amorphous ternary oxide containing indium and zinc in a mole ratio of 2 to 1, H atom (neighbours Zn at 1.74 Å (which has 3 O), In at 1.90 Å (5 O); nearest O at 2.46 and 2.48 Å) at an O vacancy with one H 3.8 Å away (charge -1; as H on metal; the missing O was bonded to 3 In and 1 Zn; the metals nearest to the vacant site are Zn at 1.8 Å, In at 1.8 Å, In at 2.2 Å, Zn at 2.9 Å and In at 3.2 Å)
functional: HSE06 on r²SCAN geometries
remark: such values missed their lab check, which had only other elements; a learned potential made the glass; it may ionize in a larger cell; metals trap two of the electrons, and in HSE06 such forms are almost never as stable as charge +1
NQCC C_Q for ²H: 0.055 MHz
asymmetry parameter of the nuclear quadrupole interaction: 0.38

NiCp adsorbed on Al-terminated Ni2Al3(10-11)
functional: rev-vdW-DF2
remark: this method missed its lab check
formation energy (reference species: Ni(s), CH4(g), H2(g)): 3.54 eV

GaSb [F-43m], sheared along [11-2] on the (111) plane with hydrostatic pressure held at 8 GPa, remaining stresses relaxed, stress and strain referenced to the hydrostatically compressed crystal
functional: DFT-r2SCAN
enthalpy per atom relative to the unsheared state at a shear strain of 21%: 75.7 meV per atom
enthalpy per atom relative to the unsheared state at a shear strain of 24.5%: 94.6 meV per atom
enthalpy per atom relative to the unsheared state at a shear strain of 28%: 113.2 meV per atom

polar o-Hf0.5Zr0.5O2 co-doped on the cation sublattice with Y (6.25%) and Ta (6.25%), epitaxially strained to the (001) plane of the polar phase at -2% biaxial strain, in its own lowest-energy orientation, single Hf14Zr14Y2Ta2O64 SQS
functional: DFT-r2SCAN
remark: not checked against measurements
shortest lattice parameter of the pseudocubic cell: 4.960 Å
intermediate axis length of the pseudocubic unit cell: 5.167 Å
longest edge of the pseudocubic cell: 5.290 Å

ZrN(100) slab, initially bare, with Br surface coverage of 4.8 atoms per square nanometre, removal of one surface atom as ZrBr(g), 0.84 nm² supercell
functional: r²SCAN+rVV10
remark: not checked against measurements; an upper bound
minimum removal energy over the sites sampled, any ligands coming from the surface: 8.33 eV

α-quartz SiO2 [P3221], substitutional C on the Si site adjacent to substitutional Zr on the Si site, q = -1, S = 1/2, approximately C1 symmetry
functional: PBEsol on HSE06 geometries
remark: a lower, rearranged state exists
total carbon spin population: 0.60 electrons
total oxygen spin population: 0.35 electrons
total silicon spin population: 0.01 electrons
total zirconium spin population: 0.04 electrons

gaseous SiMe2(NMe2)2, name: bis(dimethylamino)dimethylsilane
functional: G0W0@ωB97X-D3(BJ)//ωB97X-D3(BJ)
binding energy of occupied level 1 counted down from the HOMO, degenerate levels counted once: 8.3 eV
binding energy of occupied level 2 counted down from the HOMO, degenerate levels counted once: 11.0 eV
binding energy of occupied level 3 counted down from the HOMO, degenerate levels counted once: 11.6 eV
binding energy of occupied level 4 counted down from the HOMO, degenerate levels counted once: 12.1 eV
binding energy of occupied level 5 counted down from the HOMO, degenerate levels counted once: 12.9 eV
binding energy of occupied level 6 counted down from the HOMO, degenerate levels counted once: 13.6 eV

alpha-Al2O3 [R-3c], Cl on O's site next to Zr on Al's site, charge +1, spin 1/2, about C1 symmetry, nucleus: Zr with 5 O at 2.01 to 2.27 Å and 1 Cl at 2.39 Å, part of the defect and with the most spin
functional: DD-PBE0 on HSE06 geometries
remark: not checked against measurements
quadrupolar coupling constant of ⁹¹Zr: -72.6 MHz

bare (10-10)-oriented GaN surface, recoil ejection of Ga from the surface, 0.99 nm² slab at 0 K, Ga launched along the outward normal from 0.26 Å below the top atom, 3 bonds to substrate N
functional: r²SCAN molecular dynamics
remark: not checked against measurements
estimated outward kinetic energy of the ejected Ga atom after a recoil of 10.3 eV: 0.17 eV
estimated outward kinetic energy of the ejected Ga atom after a recoil of 10.87 eV: 0.73 eV
estimated outward kinetic energy of the ejected Ga atom after a recoil of 12.8 eV: 2.66 eV

diamond-cubic Ge [Fd-3m], S on Ge's site next to Sb on Ge's site, at the measured lattice, charge +1, atom: Ge with 1 S at 2.39 Å and 3 Ge at 2.44 to 2.47 Å, 2.4 Å from the defect
functional: r²SCAN ΔSCF
remark: such values missed their lab check; one k-point can split like atoms by about 0.3 eV; less sure, as charge may have moved towards the hole
Ge 2p core-level shift (CLS) referenced to the ideal bulk crystal: 0.71 eV
screening contribution to the Ge 2p binding-energy shift with respect to the pristine crystal: 0.01 eV

clean silver (111) surface, ordered monolayer of the carboxylic acid C3H6O2 (R-COOH → RCOO* + ½ H2, R = ethyl)
functional: rev-vdW-DF2
remark: this kind of calculation missed its lab check
grafting density giving the lowest per-molecule energy (of 3.97, 4.63 and 5.56): 5.56 molecules/nm²

product complex of the gas-phase abstraction Ru(PhEt)(chd) + F → Ru(cyclo[CH2CHCHCHCHCH])(PhEt) + HF, doublet; PhEt: ethylbenzene, chd: 1,3-cyclohexadiene
functional: ωB97X-D3(BJ)
C-H bond length (bond that breaks during the reaction): 2.23 Å
Mayer bond order for the carbon–hydrogen bond that undergoes cleavage in the reaction: 0.05
F-H bond distance (bond that forms during the reaction): 0.94 Å
fluorine-hydrogen bond order from Mayer analysis for the bond that the reaction forms: 0.89

SiH2F-SiH3 + HF2⁻ + NH4⁺ (aqueous Si–Si cleavage, Si cluster model), associative alternative to the most favorable pathway found, 1 M etchant as a preformed complex, 3 added explicit waters
functional: ωB97M-V/SMD//B3LYP-D4
remark: this method missed its lab check
maximum Gibbs energy rise from the reactants or any minimum to a later transition state at 25 °C: 75.1 kJ/mol

β-Ga2O3 [C2/m], N on O's site next to a vacancy of Ga, on the Ga site with 4 O neighbours at a mean 1.84 Å and the O site with 3 Ga neighbours at a mean 1.87 Å, net spin 0 μB at charge +2 and 1 μB at charge +1
functional: HISS
remark: one charge is never the lowest (negative U); the same atoms are lower as another defect; it has rearranged away from the named sites; the host also self-traps holes; such values missed their lab check
full width at half maximum of the emission band at 0 K for hole capture at charge +1: 0.66 eV

freestanding (001)-oriented tetragonal HfO2 (P42/nmc) thin film with a thickness of 6 cation layers, orientation given for a 3.6 × 3.6 × 5.2 Å bulk cell, each surface carrying 4 adsorbed H2O per 25 Å²
functional: r²SCAN on r²SCAN+rVV10 geometries
remark: not checked against measurements; it may have no barrier to the lower form; some molecules are loosely bound and turn easily; sensitive to the arrangement of H; only metastable
abs(E_vac(top face) − E_vac(bottom face)): 0.01 eV

amorphous ternary oxide containing indium and zinc in a mole ratio of 1 to 2, O atom (bonded to 2 In and 2 Zn; 2.81 Å from the defect) at an O vacancy holding one H (charge +1; as H on metal; the missing O was bonded to 2 In and 2 Zn; nearest metals Zn at 2.0 Å, In at 2.1 Å, Zn at 2.1 Å, In at 2.5 Å and Zn at 2.9 Å)
functional: HSE06 on r²SCAN geometries
remark: such values missed their lab check; a learned potential made the glass
¹⁷O quadrupole coupling C_Q (eQV_zz/h): -2.58 MHz

interstitial N near the interface of SiO2 on Si3N4, 5.6 Å into the amorphous SiO2 from interface 1, bonded to 1 O + 1 Si at charge 0, bonded to 1 O + 2 Si at charge -1
functional: TASK
remark: one site in one model; the same calculation in HSE06 missed its lab check
0/-1 trap level above the valence band edge of amorphous Si3N4: 1.98 eV

diffusion of S along the Σ9 (221)[1-10] symmetric tilt grain boundary of fcc Rh
functional: RPBE
remark: the same calculation in r2SCAN missed its lab check; may depend on the cell's width
activation energy difference relative to bulk diffusion, along the easiest direction: -1.41 eV
Qgb − Qv + E_seg (minimum over directions, E_seg < 0 for segregation): -2.89 eV

MoSi2 [I4/mmm], Cd migration by the vacancy mechanism, on Si's site, paired with a vacancy of Si
functional: optB86b-vdW on r²SCAN geometries
remark: the same calculation in r2SCAN missed its lab check; may not be converged with the cell's size
Q at fixed vacancy concentration: 0.79 eV

bare Au(111), reaction TiCl4 → TiCl3* + Cl* (dissociative adsorption), 1.16 nm² cell
functional: r²SCAN+rVV10
remark: not checked against measurements
adsorption energy before reaction, E(adsorbed) − E(separated): -0.68 eV
E(product) − E(separated reactants): -0.28 eV

monoclinic ZrO2 [P21/c], Y on Zr's site, net spin 2 μB at charge +1 and 1 μB at charge 0, in a metastable form at charge 0
functional: DD-r²SCAN
remark: the same atoms are lower as another defect; from an extrapolated curve; such values missed their lab check
relaxation energy in charge state +1, from the equilibrium geometry of charge state 0: 1.07 eV
dimensionless Huang–Rhys coupling constant S for the defect relaxing in charge state +1 from its charge 0 geometry: 32

Pd2Si [P-62m], substitutional Mn on the Pd site, energetically preferred site among the inequivalent ones
functional: optB86b-vdW on r²SCAN geometries
remark: not checked against measurements
Mn impurity formation energy, referenced to bulk Mn and bulk Pd: 1.00 eV

TaSi2 [P6222], Cl trapped at a vacancy of Si, Cl next to 5 Ta and 7 Si, including the vacancy's formation, Cl taken from HCl with release of H2, removed Si referred to the pure element
functional: r²SCAN+rVV10 on rescaled r²SCAN geometries
remark: not checked against measurements
solution energy without ZPE correction: 3.69 eV
ZPE-corrected solution energy (ZPE from r2SCAN): 3.69 eV

amorphous ternary oxide containing indium and gallium in a mole ratio of 1 to 2, O atom (bonded to 1 In and 2 Ga at 1.82 to 2.52 Å), quenched, defect-free, sample ID 7
functional: r²SCAN with semicore states
remark: such values missed their lab check; a learned potential made the glass
¹⁷O quadrupole coupling C_Q (eQV_zz/h): -4.60 MHz